At the harmonic transition-state theory on optB88-vdW//rev-vdW-DF2 level, H2(ads) + Br(ads) → HBr(ads) + H(ads) on Si-terminated tetragonal WSi2(112) (remark: the same calculation in rev-vdW-DF2 missed its lab check on barriers) shows a log10 k_fwd (s⁻¹ per site, unit coverages) at 200 °C of -1.8, a log10 k_fwd (s⁻¹ per site, unit coverages) at 300 °C of 0.1, a log10 k_fwd (s⁻¹ per site, unit coverages) at 400 °C of 1.4 and a log10(k_rev/s⁻¹) at 300 °C, per site at unit coverages of 9.9.